Simulation summary

compound & symmetry & system & functional & calculated band gap [eV] \\
\hline
(100)-oriented La$_{2}$STe$_{2}$ surface & #36 & 9.0 Å slab & vdW-DF3-opt1 & 1.19 \\
In$_{5}$AsSb$_{4}$ & #166 & - & HSE & 0.00 \\
TiZrSn$_{2}$O$_{6}$ & #107 & - & DFT-LDA & 1.43 \\
(010)-oriented SnIn$_{2}$Pd$_{2}$RhY$_{3}$ surface & #38 & 19.7 Å slab & HSE & 0.00 \\